[DFT-PBEsol] monoclinic Ni2AgS4 [P2/m, monoclinic], 6 GPa: volume = 15.4 Å³/atom
[PET-OMAD-S (machine-learned potential)] hexagonal Ti4SnC2Se [P-6m2, hexagonal], 5 GPa: volume = 13.4 Å³/atom
[DFT-HSE06] rhombohedral Au3CoSn3 [R-3, rhombohedral]: volume = 20.8 Å³/atom
[DFT-r2SCAN] tetragonal BaTa4C6 [P4/mmm, tetragonal]: volume = 15.1 Å³/atom
[DFT-PBEsol] tetragonal LaSc3Co4Ge2Si2 [I4mm, tetragonal], ε_biax = -2% in the (001) plane: volume = 16.3 Å³/atom
[optPBE-vdW] rhombohedral Ni2PdSn4 [R-3m, rhombohedral]: volume = 20.0 Å³/atom
[PET-MAD-S 1.6 (machine-learned potential)] tetragonal CaLaLiIn [P4_2/mmc, tetragonal]: volume = 29.0 Å³/atom
[DFT-r2SCAN] YGeTaO6 [P312]: volume = 12.2 Å³/atom
[DFT-HSE06] Nb8Co4SnSb3 [Cm], -2.4% biaxial strain in the (100) plane (remark: doubtful: the cell's symmetry or starting geometry may have kept it from a lower structure): volume = 17.1 Å³/atom
[DFT-HSE06] tetragonal AgHg2GaTe4 [I-42m, tetragonal], ε_biax = -1.5% in the (001) plane: volume = 32.7 Å³/atom
[DFT-r2SCAN] cubic Ni2GeO4 [Fd-3m, cubic], uniaxial strain ∥ [110]: +1.5%: volume = 10.0 Å³/atom
[DFT-r2SCAN] orthorhombic Ta4Pd3Pt [Fmm2, orthorhombic]: volume = 16.2 Å³/atom
[PET-MAD-S 1.6 (machine-learned potential)] monoclinic CuPS3 [C2/m, monoclinic], C2/m site ordering, fraction of unlike pairs = 43%: volume = 21.8 Å³/atom
[vdW-DF2] orthorhombic CoNi4 [Immm, orthorhombic]: volume = 11.7 Å³/atom
[rev-vdW-DF2] trigonal Ge3TeS3Se2 [P3m1, trigonal]: volume = 22.0 Å³/atom
[PET-OMat-S+D3(BJ) (machine-learned potential)] C17Fe5PtO16 [P-1]: volume = 15.0 Å³/atom
[DFT-r2SCAN] tetragonal Tl2GeI4 [I4/mmm, tetragonal]: volume = 41.8 Å³/atom
[rev-vdW-DF2] monoclinic W2Mo3 [C2/m, monoclinic]: volume = 15.7 Å³/atom
[DFT-HSE06] rhombohedral Ag3In2Sn3 [R-3m, rhombohedral] (remark: doubtful: it relaxed to a cell whose proportions differ from the given one's by over 8%): volume = 23.1 Å³/atom
[DFT-r2SCAN] cubic Sc5AgS8 [F-43m, cubic], ε_biax = -0.5% in the (111) plane: volume = 22.0 Å³/atom
[DFT (LDA)] cubic YAgCuPb [F-43m, cubic]: volume = 19.3 Å³/atom
[MACE-MPA-0 (machine-learned potential)] orthorhombic Zr3Ga4 [Immm, orthorhombic], ε_biax = +0.5% in the (001) plane: volume = 19.0 Å³/atom
[DFT-r2SCAN] trigonal Hg6SSeTe4 [P3m1, trigonal]: volume = 33.0 Å³/atom
[r²SCAN+D3(BJ)] triclinic BiSb3P4Se4 [P1, triclinic]: volume = 28.3 Å³/atom